compound & symmetry & system & method & remark & Fermi contact hyperfine parameter a of ¹¹⁵In [MHz] & b(¹¹⁵In) (A∥ = a + 2b) [MHz] \\
\hline
bixbyite In2O3 & Ia-3 & Al on In's site next to Mo on In's site, charge +1, spin 1, on the In site with 6 O at a mean 2.18 Å and the In site with 6 O at a mean 2.19 Å, about C1 symmetry, nucleus: In with 6 O at 2.13 to 2.28 Å, 3.31 Å from the atom with the most spin & HSE06 hybrid DFT & the isotropic part lacks core polarization & 87.6 & 1.13 \\